Computed values

TiPtSi (space group F-43m, no. 216) by WC => computed VBM–CBM gap 0.89 eV
ZrHf<sub>2</sub>C<sub>2</sub> (space group Immm, no. 71) by PET-MAD-S 1.6 (machine-learned potential) => softest optical mode frequency at q = 0 (negative if unstable) 147.0 1/cm